wurtzite gallium nitride in #186, nearest-neighbor S_N–N_i pair, charge state 0 | r2SCAN meta-GGA (remark: such values missed their lab check) | initial-state N 1s binding-energy shift from the perfect crystal (mean over 2 atoms 3.9 Å from the defect's centre): -0.43 eV | initial-state N 1s binding-energy shift from the perfect crystal (one atom 4.8 Å from the defect's centre): 0.21 eV
sinoite (disilicon dinitride oxide), nearest-neighbor F_O–O_N pair, charge state -2 | r2SCAN meta-GGA (remark: such values missed their lab check) | initial-state N 1s binding-energy shift from the perfect crystal (one atom 3.3 Å from the defect's centre, the lower in value of 2 sorts there): -1.26 eV | initial-state N 1s binding-energy shift from the perfect crystal (one atom 3.3 Å from the defect's centre, the higher in value of 2 sorts there): -1.20 eV | initial-state O 1s binding-energy shift from the perfect crystal (one atom 3.4 Å from the defect's centre): -1.46 eV | initial-state N 1s binding-energy shift from the perfect crystal (one atom 3.6 Å from the defect's centre): -1.72 eV
beta-silicon nitride in #176, nearest-neighbor C_Si–Mg_Si pair, charge state 0 | r2SCAN meta-GGA (remark: such values missed their lab check) | initial-state N 1s binding-energy shift from the perfect crystal (one atom 2.6 Å from the defect's centre): 1.95 eV | initial-state N 1s binding-energy shift from the perfect crystal (one atom 2.8 Å from the defect's centre): 1.17 eV | initial-state N 1s binding-energy shift from the perfect crystal (one atom 3.3 Å from the defect's centre): -1.68 eV | initial-state N 1s binding-energy shift from the perfect crystal (one atom 3.5 Å from the defect's centre): -0.24 eV | initial-state N 1s binding-energy shift from the perfect crystal (one atom 3.6 Å from the defect's centre): 0.27 eV | initial-state Si 2p binding-energy shift from the perfect crystal (one atom 3.7 Å from the defect's centre): 0.19 eV
wurtzite aluminum nitride in #186, In_Al center, charge state 0 | r2SCAN meta-GGA (remark: such values missed their lab check) | initial-state N 1s binding-energy shift from the perfect crystal (mean over 3 atoms 2.1 Å from the defect's centre, the lower in value of 2 sorts there): 0.03 eV | initial-state N 1s binding-energy shift from the perfect crystal (one atom 2.1 Å from the defect's centre, the higher in value of 2 sorts there): 0.15 eV | initial-state N 1s binding-energy shift from the perfect crystal (one atom 3.1 Å from the defect's centre): 0.17 eV
BN in F-43m, C on B's site, charge +1 | r2SCAN meta-GGA (remark: such values missed their lab check) | initial-state N 1s binding-energy shift from the perfect crystal (mean over 4 atoms 1.5 Å from the defect's centre): 1.93 eV